First-principles data

formula; system; theory; remark; Pt 4f7/2 BE (vs. EF, one-point calibration to experiment) [eV]; EB(Pt 4f7/2) − EB(substrate Pt 4f7/2) [eV]; initial-state component of the Pt 4f7/2 binding energy shift with respect to the substrate line [eV]; final-state (screening) contribution to the Pt 4f7/2 binding energy shift from the substrate line [eV]
bare Pt(111); "surface Pt atom (bonded to 9 Pt, and to N of the adsorbate; 0.1 Å above the adsorbate-free surface's top heavy atom; one of 2 alike) beside the adsorbed product of the step Hf(NMe2)4 → Hf(NMe2)3* + NMe2*, coverage 0.94 per nm²"; r²SCAN ΔSCF on r²SCAN+rVV10 geometries; "its lab check passed, but had no case like this; the program warned about the relaxation's electronic state; the product may have lower forms"; 71.42; 0.36; 0.18; 0.18